Computed values

According to r²SCAN+rVV10, C10H13N3O3 [P21] has a ΔEf of -0.18 eV atom⁻¹.
According to r²SCAN, Cd2PdF8 [C2/m] has a ΔEf of -2.00 eV atom⁻¹.
At the r²SCAN level, In2PtZr6 [No. 189] shows a ΔEf of -0.50 eV atom⁻¹.
At the r²SCAN level, LaEuAl2O6 [Imm2] shows a ΔEf of -3.44 eV atom⁻¹.
At the r²SCAN level, MnWV4 [No. 10] shows a ΔEf of -0.06 eV atom⁻¹.
At the r²SCAN+rVV10 level, RuBrF4 [No. 1] shows a ΔEf of -1.59 eV atom⁻¹.
At the r²SCAN level, AlTh [No. 63] shows a ΔEf of -0.36 eV atom⁻¹.
According to r²SCAN+rVV10, ScCeK2S4 [No. 10] has a ΔEf of -2.06 eV atom⁻¹.
According to r²SCAN, Ga2Ir2MgY [No. 164] has a ΔEf of -0.73 eV atom⁻¹.
At the r²SCAN level, ordered Mg0.5Zn1.5Ag3 [No. 11] shows a ΔEf of -0.06 eV atom⁻¹.
According to r²SCAN, AlNi5Y12 [No. 71] has a ΔEf of -0.28 eV atom⁻¹.
According to r²SCAN, Hf5VN6 [C2/m] has a ΔEf of -1.79 eV atom⁻¹.
At the r²SCAN level, PtZrSc2O [No. 123] shows a ΔEf of -1.77 eV atom⁻¹.
According to r²SCAN, AlSiO4H phase Egg has a ΔEf of -2.66 eV atom⁻¹.
At the r²SCAN level, Sn2MgCa2 [No. 127] shows a ΔEf of -0.61 eV atom⁻¹.
At the r²SCAN level, Cs4CmO5 [No. 79] shows a ΔEf of -1.74 eV atom⁻¹.
At the r²SCAN level, In5LaCa4 [No. 123] shows a ΔEf of -0.59 eV atom⁻¹.
At the r²SCAN level, Ir7Ho4Ge6 [No. 229] shows a ΔEf of -0.97 eV atom⁻¹.
At the r²SCAN level, AuHf4C2N [No. 166] shows a ΔEf of -1.18 eV atom⁻¹.
At the r²SCAN level, In2AgLa3 [No. 123] shows a ΔEf of -0.51 eV atom⁻¹.
At the r²SCAN level, RuZnLaSrO6 [No. 7] shows a ΔEf of -2.39 eV atom⁻¹.
At the r²SCAN level, Sn3Nb2Sc4C3 [No. 15] shows a ΔEf of -0.75 eV atom⁻¹.
According to r²SCAN, YRh2Zn [Fm-3m] has a ΔEf of -0.65 eV atom⁻¹.
At the r²SCAN+rVV10 level, spinel Rb2HgC4N4 shows a ΔEf of 0.00 eV atom⁻¹.
According to r²SCAN+rVV10, Cs2TlBiCl6 [P21/c] has a ΔEf of -1.73 eV atom⁻¹.
According to r²SCAN, ZnSrOTe [No. 62] has a ΔEf of -1.79 eV atom⁻¹.
At the r²SCAN+U level, Sn2MnSbO8 [No. 65] shows a ΔEf of -1.88 eV atom⁻¹.
At the r²SCAN level, RuCo3La2Si4 [No. 115] shows a ΔEf of -0.72 eV atom⁻¹.
At the r²SCAN+rVV10 level, C10H10N5O6V [No. 2] shows a ΔEf of -0.52 eV atom⁻¹.
At the r²SCAN level, In3CuSc2 [No. 25] shows a ΔEf of -0.38 eV atom⁻¹.
At the r²SCAN level, NiCo5Mn6 [No. 71] shows a ΔEf of -0.16 eV atom⁻¹.
At the r²SCAN level, V2PuCaO8 [No. 119] shows a ΔEf of -3.04 eV atom⁻¹.